Formula, Case, Method, Remark, Result
"free-standing ZrO2 slab (parent phase: polar orthorhombic Pca21, orientation: (011), cation layers: 8)", "polar axis: c, cell: 1x2 (76 Å²), adsorbates: OH⁻ (positive face) and H⁺ (negative face), pairs per cell: 3", r²SCAN+rVV10, not checked against measurements; it may have no barrier to the lower form; only metastable, CN_eff (cation layer 1 from the polarization's positive face) 5.4; CN_eff (cation layer 2 from the polarization's positive face) 6.8; CN_eff (cation layer 3 from the polarization's positive face) 6.7; CN_eff (cation layer 4 from the polarization's positive face) 6.9; CN_eff (cation layer 5 from the polarization's positive face) 6.9; CN_eff (cation layer 6 from the polarization's positive face) 6.6
"antipolar orthorhombic (Pbca) Hf0.5Zr0.5O2 doped with 3.12 cat.% Ca, charge-compensated by oxygen vacancies on 1.56% of the O sites", "lattice-matched to the polar phase's (001) plane under -2% biaxial strain, own minimum-energy orientation, cation disorder from a single Zr16Hf15CaO63 SQS", PBEsol, not checked against measurements, computed band-gap energy (counting any defect levels) 3.85 eV
gaseous SiCl3(NEtMe), name: trichloro(ethylmethylamino)silane, binary-encounter-Bethe (BEB) theory on Hartree-Fock orbitals with an ωB97M-V threshold, not checked against measurements, total ionisation cross section σ_ion for 10 eV electrons 0.135 Å²; total ionisation cross section σ_ion for 12 eV electrons 0.425 Å²; total ionisation cross section σ_ion for 15 eV electrons 1.95 Å²; total ionisation cross section σ_ion for 20 eV electrons 6.70 Å²; total ionisation cross section σ_ion for 30 eV electrons 13.8 Å²; total ionisation cross section σ_ion for 50 eV electrons 19.8 Å²
amorphous In-Ga oxide (In:Ga = 3:1), "O atom (bonded to 2 In and 1 Ga; 3.13 Å from the defect) at interstitial H (charge -1; as a hydroxyl; nearest metals In at 2.6 Å, Ga at 2.8 Å, Ga at 2.8 Å, In at 2.9 Å and Ga at 3.0 Å)", r2SCAN, "such values missed their lab check; a learned potential made the glass; it may ionize in a larger cell; metals trap two of the electrons, and in HSE06 such forms are almost never as stable as charge +1", ¹⁷O quadrupole coupling constant (C_Q) 4.53 MHz; EFG asymmetry parameter η 0.49